DFT results

Compound, Case, Method, Remark, log10 k_des (s⁻¹) at 200 °C, log10 k_des (s⁻¹) at 300 °C, log10 k_des (s⁻¹) at 400 °C
AlH₂(CH₃) adsorbate on the Al/Ni-terminated NiAl(110) facet, -, detailed balance with unit sticking on rev-vdW-DF2, this method missed its lab check on binding energies, -4.9, -1.0, 1.6
CH₂CHCCH adsorbate on the Al/Rh-terminated RhAl(110) facet, -, detailed balance with unit sticking on RPBE//rev-vdW-DF2, the same calculation in rev-vdW-DF2 missed its lab check on binding energies, 6.8, 8.9, 10.4
SiI(CH₃)₃(ads) on Mo(110), -, detailed balance with unit sticking on r2SCAN+rVV10//rev-vdW-DF2, the same calculation in rev-vdW-DF2 missed its lab check on binding energies, 3.4, 5.5, 7.0
AlH₂(acac) on Ir(111), acac: acetylacetonate, detailed balance with unit sticking on rev-vdW-DF2, this method missed its lab check on binding energies; a bond is so stretched that an adsorbate may be little more than its pieces, -21.8, -14.9, -10.1
BH2Cl adsorbed on Co(0001), -, detailed balance with unit sticking on RPBE//rev-vdW-DF2, the same calculation in rev-vdW-DF2 missed its lab check on binding energies, 5.4, 7.4, 8.8
SiClF3 adsorbed on Ni-terminated δ-Ni2Si(100) (axes b < a < c), -, detailed balance with unit sticking on rev-vdW-DF2, this method missed its lab check on binding energies, 11.4, 12.1, 12.5
adsorbed CH₃OH on Si-terminated CoSi₂(111), -, detailed balance with unit sticking on rev-vdW-DF2, this method missed its lab check on binding energies, 10.8, 11.7, 12.2
adsorbed SiH₃OH on Si-terminated Mo₅Si₃(110), -, detailed balance with unit sticking on r2SCAN+rVV10//rev-vdW-DF2, the same calculation in rev-vdW-DF2 missed its lab check on binding energies, 1.2, 3.9, 5.8
AlH₂(CH₃) adsorbed on Al-terminated theta-CuAl₂(001), -, detailed balance with unit sticking on rev-vdW-DF2, this method missed its lab check on binding energies, -2.0, 1.4, 3.7
CpH adsorbed on Si-terminated tetragonal MoSi2(112), -, detailed balance with unit sticking on optB88-vdW//rev-vdW-DF2, the same calculation in rev-vdW-DF2 missed its lab check on binding energies, -0.6, 2.7, 5.0
Ir(CH2CHCH2)(CO)3 adsorbed on Al/Ir-terminated IrAl(110), -, detailed balance with unit sticking on rev-vdW-DF2, "this method missed its lab check on binding energies; some starts fell apart, so it may be short-lived", -17.9, -11.3, -6.7
CH3NCH2 adsorbed on W(110), -, detailed balance with unit sticking on optB88-vdW//rev-vdW-DF2, the same calculation in rev-vdW-DF2 missed its lab check on binding energies, -10.7, -5.8, -2.3
"CH₂CCHCCH–NiSi(010) adsorption system (nickel/silicon surface termination, Miller indices in the b < a < c setting)", -, detailed balance with unit sticking on rev-vdW-DF2, this method missed its lab check on binding energies, -26.2, -17.9, -12.2
SiCl4 adsorbed on Rh(111), -, detailed balance with unit sticking on rev-vdW-DF2, this method missed its lab check on binding energies, 10.3, 11.2, 11.7
CH3NH2 adsorbed on Si-terminated HfSi(210) (axes b < c < a), -, detailed balance with unit sticking on rev-vdW-DF2, this method missed its lab check on binding energies, 1.5, 4.0, 5.8
adsorbed C₂H₂ on Al-terminated Al₃Ti(110), -, detailed balance with unit sticking on optB88-vdW//rev-vdW-DF2, the same calculation in rev-vdW-DF2 missed its lab check on binding energies, -6.2, -2.2, 0.6